Calculated properties

| Compound | Symmetry | Case | Functional | Result |
|---|---|---|---|---|
| Pb3AsPO8 | R3m | at 4 GPa | PET-OMat-S (machine-learned potential) | volume 13.9 Å^3/atom |
| Cd3AlGaSnO8 | #8 | (010) plane strained biaxially by -2% | DFT (PBE) | maximum first-shell bond length around aluminum 1.966 angstrom; strain perpendicular to the (010) plane 2.409 % |